{"compound": "amorphous InGaZnO4", "system": "O atom (bonded to 2 In and 1 Ga; 3.22 Å from the defect) at an O vacancy (charge 0; the missing O was bonded to 2 In and 1 Ga; nearest metals Ga at 1.7 Å, In at 1.9 Å, In at 2.7 Å, In at 3.5 Å and In at 3.6 Å)", "method": "LAK on r2SCAN geometries", "remark": "such values missed their lab check; a learned potential made the glass", "NQCC C_Q for ¹⁷O [MHz]": 5.09}